DFT results

Compound & Space group & Method & Remark & net magnetic moment μ [Bohr magnetons per atom] \\
\hline
CsAcSnO4 & I4mm & r2SCANh & - & 0.00 \\
TlSbP2Se6 & P21 & r2SCAN+rVV10 & - & 0.00 \\
Na$_{2}$ThS$_{3}$ & P6$_{3}$/mmc, #194 & r2SCAN+rVV10 & - & 0.18 \\
Ba$_{3}$Er$_{4}$O$_{9}$ & R3, #146 & r2SCAN meta-GGA & 4f moments left out & 0.00 \\
Sr$_{2}$MnO$_{3}$Cl & P4/nmm, #129 & PBE+U & the magnetic order is undecided & 0.57 \\
alpha-zirconium monosilicide & Pnma, #62 & r2SCAN meta-GGA & - & 0.00 \\
K2NbVCl6 & C2/m & r2SCAN+U & - & 0.00 \\
Ni$_{4}$Ta$_{2}$O$_{9}$ & Pbcn, #60 & r2SCAN+U & the magnetic order is undecided & 0.00 \\
Li$_{3}$VS$_{4}$ & Pmn2$_{1}$, #31 & r2SCAN meta-GGA & - & 0.00 \\
Ca2GeSiN4 & I-4 & r2SCAN meta-GGA & - & 0.00 \\
FeBeB & Pnma, #62 & r2SCAN meta-GGA & - & 0.00 \\
Sm$_{2}$Ru$_{2}$O$_{7}$ & Fd-3m, #227 & r2SCAN meta-GGA & 4f moments left out; the magnetic order is undecided & 0.00 \\